According to r²SCAN, AgAs₂Na₅S₈ (space group Pm) has an absorption edge at α = 10 μm⁻¹ of 2.873 eV, a reflectance R at λ = 589 nm of 16.56 %, a n at 589 nm of 2.372, a n at 193 nm of 2.194 and an optical constant k at λ = 193 nm of 0.835. According to r²SCAN50+SOC, Tl2CdTiO4 (space group I-4) has an absorption edge at α = 10 μm⁻¹ of 5.603 eV, a reflectance R at λ = 589 nm of 11.19 %, a n at 589 nm of 2.005, an optical constant k at λ = 589 nm of 0.000, a n at 193 nm of 2.615 and an optical constant k at λ = 193 nm of 0.654. According to r²SCAN, Ir4Bi3SbSe4 (space group R3) has an absorption edge at α = 10 μm⁻¹ of 1.496 eV, a reflectance R at λ = 589 nm of 53.09 %, a n at 589 nm of 5.013, an optical constant k at λ = 589 nm of 2.567, a n at 193 nm of 1.646 and an optical constant k at λ = 193 nm of 2.465. According to MS-PBEl, HfPtS₈TiZr (space group P2/m) has an absorption edge at α = 10 μm⁻¹ of 1.370 eV, a reflectance R at λ = 589 nm of 37.48 %, a n at 589 nm of 4.015, an optical constant k at λ = 589 nm of 0.733, a n at 193 nm of 2.046 and an optical constant k at λ = 193 nm of 1.575. At the r²SCAN+D3(BJ) level, Bi₂Br₃ILa₂O₄ (space group I4mm) shows an absorption edge at α = 10 μm⁻¹ of 3.913 eV, a reflectance R at λ = 589 nm of 17.77 %, a n at 589 nm of 2.458, an optical constant k at λ = 589 nm of 0.000, a n at 193 nm of 1.859 and an optical constant k at λ = 193 nm of 1.767. According to r²SCAN, Pb8Se3S5 (space group P2/m) has an absorption edge at α = 10 μm⁻¹ of 1.747 eV, a reflectance R at λ = 589 nm of 44.65 %, a n at 589 nm of 4.852, an optical constant k at λ = 589 nm of 0.904, a n at 193 nm of 0.803 and an optical constant k at λ = 193 nm of 1.551. According to MN15-L, S₆Sb₄Se₂Si (space group R3m) has an absorption edge at α = 10 μm⁻¹ of 2.082 eV, a reflectance R at λ = 589 nm of 33.72 %, a n at 589 nm of 3.701, an optical constant k at λ = 589 nm of 0.486, a n at 193 nm of 1.578 and an optical constant k at λ = 193 nm of 2.086. At the AK13 level, Sn2ZnO3 (space group Pmn21) shows an absorption edge at α = 10 μm⁻¹ of 2.582 eV, a reflectance R at λ = 589 nm of 17.82 %, a n at 589 nm of 2.461, an optical constant k at λ = 589 nm of 0.000, a n at 193 nm of 1.721 and an optical constant k at λ = 193 nm of 0.891. At the evGW@r²SCAN level, Ge₄SeTe₃ (space group Pm) (remark: doubtful) shows an absorption edge at α = 10 μm⁻¹ of 0.603 eV, a reflectance R at λ = 589 nm of 69.70 %, a n at 589 nm of 3.748, an optical constant k at λ = 589 nm of 5.191, a n at 193 nm of 1.017 and an optical constant k at λ = 193 nm of 2.094. At the r²SCAN level, a S dopant on an O site (2-fold site) in In₆O₁₂Te (space group R3̄) (8.33% S doping) shows an absorption edge at α = 10 μm⁻¹ of 3.271 eV, a reflectance R at λ = 589 nm of 15.54 %, a n at 589 nm of 2.296, an optical constant k at λ = 589 nm of 0.098, a n at 193 nm of 2.151 and an optical constant k at λ = 193 nm of 0.692. According to PBEsol, Cs2Rb4Au6SbAs3 (space group Pm) has an absorption edge at α = 10 μm⁻¹ of 1.752 eV, a reflectance R at λ = 589 nm of 42.31 %, a n at 589 nm of 3.946, an optical constant k at λ = 589 nm of 1.703, a n at 193 nm of 1.291 and an optical constant k at λ = 193 nm of 1.270. At the mBJ level, beryllium sulfide (BeS) (space group P4₂/mnm) shows an absorption edge at α = 10 μm⁻¹ of 6.411 eV, a reflectance R at λ = 589 nm of 13.74 %, a n at 589 nm of 2.178, an optical constant k at λ = 589 nm of 0.000, a n at 193 nm of 3.320 and an optical constant k at λ = 193 nm of 0.153. At the HSE06 level, Ca2MgS3 (space group Immm) shows an absorption edge at α = 10 μm⁻¹ of 4.747 eV, a reflectance R at λ = 589 nm of 14.56 %, a n at 589 nm of 2.234, an optical constant k at λ = 589 nm of 0.000, a n at 193 nm of 2.666 and an optical constant k at λ = 193 nm of 1.239. According to HSE12, Al₃GaS₂Se₂Te₂ (space group P1) has an absorption edge at α = 10 μm⁻¹ of 3.841 eV, a reflectance R at λ = 589 nm of 17.44 %, a n at 589 nm of 2.434, an optical constant k at λ = 589 nm of 0.000, a n at 193 nm of 2.878 and an optical constant k at λ = 193 nm of 1.863. According to PBEsol, CuSeSrTe₂Y (space group Cmcm) has an absorption edge at α = 10 μm⁻¹ of 2.137 eV, a reflectance R at λ = 589 nm of 35.71 %, a n at 589 nm of 3.917, an optical constant k at λ = 589 nm of 0.442, a n at 193 nm of 1.700 and an optical constant k at λ = 193 nm of 2.292. According to SCAN0, Ir4As4TeSe3 (space group R3) has an absorption edge at α = 10 μm⁻¹ of 3.317 eV, a reflectance R at λ = 589 nm of 33.90 %, a n at 589 nm of 3.788, an optical constant k at λ = 589 nm of 0.000, a n at 193 nm of 2.657 and an optical constant k at λ = 193 nm of 2.991.